DFT results

PBEsol gives Mn_5 on β-Si3N4(10-10) (4.5 NH2 nm⁻² and 4.5 NH nm⁻²) (unreacted with the surface) (remark: the same calculation in r2SCAN+rVV10 missed its lab check; the flat form isn't level) a ΔE(upright or heaped − flat-lying) of -0.99 eV.